Task: estimate the PBEsol+SOC result for hexagonal Ge1 Mn1 Pt1(11-20) in #187 (4.2 Å film).
Answer: WF 4.7 eV

Task: estimate the r²SCAN result for the (11-20) surface of Ru2PtNiAl4 in R-3m (8.4 Å film).
Answer: WF 4.9 eV

Task: estimate the HSE06 result for tetragonal Al1 Mg1 Ni2(110) in #123 (8.1 Å film).
Answer: WF 4.3 eV

Task: estimate the PBEsol result for the (001) surface of Pt3Si in Pnma (11.0 Å film).
Answer: WF 5.1 eV